Computed values

YScO$_{3}$ (100) (Pnma)/SrTiO$_{3}$ (110) (Pm$\bar{3}$m); r2SCAN+rVV10 with HSE06 band edges; VBO (YScO$_{3}$ − SrTiO$_{3}$): -0.236 eV; CBO (YScO$_{3}$ − SrTiO$_{3}$): 2.73 eV
NaCl (100) (Fm$\bar{3}$m)/ZrO$_{2}$ (110) (Fm$\bar{3}$m); r2SCAN+rVV10 with HSE06 band edges; VBO (NaCl − ZrO$_{2}$): -0.705 eV; CBO (NaCl − ZrO$_{2}$): 0.986 eV
CaF$_{2}$ (110) (Fm$\bar{3}$m)/SiC (110) (F$\bar{4}$3m); r2SCAN+rVV10 with HSE06 band edges; VBO (CaF$_{2}$ − SiC): -5.23 eV; CBO (CaF$_{2}$ − SiC): 2.04 eV
Fd-3m Si(111) on Pnma PbCl2(001); r2SCAN+rVV10 with HSE06 band edges; VBO (Si − PbCl$_{2}$): 3.45 eV; CBO (Si − PbCl$_{2}$): 0.312 eV